hexagonal SrPd$_{4}$Al$_{6}$ in P-6m2
functional: r2SCAN meta-GGA
abs. cross section per particle volume (small sphere in water, 400–700 nm): 26 μm²/μm³
abs. cross section per particle volume (small sphere in water, 700–1350 nm): 3.4 μm²/μm³